* chlorinated (-111) face of monoclinic-phase HfO2 with 2.3 singly coordinated and 6.9 bridging Cl ligands per nm², reaction Cl* + aniline → NHPh* + HCl, simulation cell cross-section 1.31 nm²: HSE06-D3(BJ)//r2SCAN+rVV10 (remark: not checked against measurements; includes the strain of a crowded layer) energy change of reaction from isolated reactants to adsorbed products 0.52 eV, reaction energy from the separated reactants to the separated products 0.78 eV, E_des of the gaseous product 0.27 eV
* non-crystalline SiO2 with 4.1 surface OH groups per square nanometer, reaction O-[C3H9Si]* + Si(OH)(OtBu)3 → O-Si(OtBu)3* + [C3H9Si]OH (Si(OH)(OtBu)3 = tris(tert-butoxy)(hydroxy)silane) at a full inhibitor layer of (dimethylamino)trimethylsilane (bound by SiMe3(NMe2) + H* → SiC3H9* + C2H7N; 2.8 per nm²), less one molecule per cell,, simulation cell cross-section 1.45 nm²: ωB97M-V//r2SCAN+rVV10 (remark: not checked against measurements; one patch of a glass that a learned potential made; the slab has a lower form) energy change of reaction from isolated reactants to adsorbed products -0.15 eV, reaction energy from the separated reactants to the separated products 0.22 eV
* 0.25 ML O(hcp)/Ru(0001) in the (2×2) phase, reaction [C6H5N]* + Hf(NMe2)4 → NMe2* + [C6H5N]Hf(NMe2)3 (Hf(NMe2)4 = tetrakis(dimethylamido)hafnium) at a full inhibitor layer of aniline (bound by aniline → C6H6N* + ½ H2; 4.0 per nm²), less one molecule per cell,, simulation cell cross-section 1.76 nm²: r2SCAN+rVV10 (remark: not checked against measurements; what leaves is a radical) reaction energy from the separated reactants to the separated products 1.78 eV
* bare cobalt(0001), reaction RuCpEt(CO)2 → Ru(C5H5)Et(CO)* + CO* (RuCpEt(CO)2 = dicarbonyl(cyclopentadienyl)(ethyl)ruthenium), simulation cell cross-section 0.84 nm²: rev-vdW-DF2//r2SCAN+rVV10 (remark: not checked against measurements) E(adsorbed products) − E(separated reactants), with the surface annealed -2.48 eV